[ωB97X-D3(BJ)] gaseous InClI2⁺, doublet, cation of: chlorodiiodoindium: Hirshfeld charge on the In atom = 0.68 e, Hirshfeld charge on the Cl atom = -0.09 e, Hirshfeld charge on each I atom = 0.21 e, Hirshfeld spin population on the In atom = 0.01, Hirshfeld spin population on the Cl atom = 0.00, Hirshfeld spin population on each I atom = 0.49
[r2SCAN meta-GGA] non-crystalline In–Ga–Zn oxide with [In]:[Ga]:[Zn] = 1:2:1, O atom (bonded to 2 In and 2 Ga; 3.87 Å from the defect) at an O vacancy (charge +2; the missing O was bonded to 1 In and 2 Ga; nearest metals In at 1.8 Å, Ga at 1.9 Å, Ga at 2.2 Å, Ga at 3.5 Å and Zn at 3.7 Å) (remark: not checked against measurements; a learned potential made the glass; includes a lasting rearrangement of the glass; without the cell's charged background, about 0.2 eV higher per unit of positive charge; with the core hole its sign may differ): initial-state O 1s binding-energy shift (relative to its element's mean in the defect-free film) = -0.10 eV, initial-state O 1s binding-energy shift (relative to the same atom without the defect) = 0.27 eV
[HSE06-D3(BJ)//r2SCAN+rVV10] amorphous WO3 surface bearing 4.1 OH groups per square nanometer, a model of the native oxide on W metal, reaction O-H* + HfCl4 → O-HfCl3* + HCl at a full inhibitor layer of acetic acid (bound by AcOH + OH* → C2H3O2* + H2O; 3.4 per nm²), less one molecule per cell,, 1.46 nm² cell (remark: not checked against measurements; one patch of a glass that a learned potential made; other bonds change too): reaction energy (from the separated reactants to the separated products) = -0.38 eV
[DD-RSH-CAM] ordered Sc0.125Al0.875N (Cm), Cr_Sc, an ordered alloy (remark: this method missed its lab check on levels): emission width at 300 K (electron capture at charge +1) = 0.75 eV
[RPBE//r2SCAN+rVV10] initially clean amorphous Al2O3 after adsorption of 9.9 HF/nm², removal of one surface atom as H2O(g), 1.11 nm² cell (remark: not checked against measurements; a rebuilt layer, which a real surface needn't reach; an upper bound; one patch of a glass that a learned potential made; the slab may be too thin): removal energy (at the easiest site found, with any ligands taken from the surface) = 0.27 eV
[r2SCAN meta-GGA] ZrN (Fm-3m), C trapped at a vacancy of Zr, C next to 1 N, host N displaced off the lattice sites: vibrational energy ħω of C in the fixed host (lowest of three modes) = 77 meV, vibrational energy ħω of C in the fixed host (middle of three modes) = 77 meV, vibrational energy ħω of C in the fixed host (highest of three modes) = 141 meV
[optB88-vdW//PBE0-D3(BJ)] gas-phase reaction Ru(CH2CHCHCH2)(CO)3 → Ru(CO)3 + CH2CHCHCH2 (remark: not checked against measurements): reaction enthalpy at 298 K = 247.1 kJ/mol
[r2SCAN on HSE06 geometries] zinc-blende gallium(III) phosphide, Va_Ga, charge -2, spin 1/2, about C3v symmetry, nucleus: Ga with 4 P at 2.33 to 2.40 Å, 5.8 Å from the atom with the most spin, mean of 3 alike (remark: the isotropic part lacks core polarization; in a test radical the isotropic part was over 25% off the all-electron value): isotropic ⁶⁹Ga hyperfine coupling a = 31.0 MHz, axial ⁶⁹Ga hyperfine coupling b (A∥ = a + 2b) = 4.04 MHz